Calculations on L10 PtCo with r²SCAN (remark: without LO-TO splitting) yield a highest zone-center phonon of 207 cm-1.

Calculations on InTe (Fm-3m, no. 225) with WC yield a density of states within about 0.4 eV of the Fermi level of 0.426 states/eV per atom.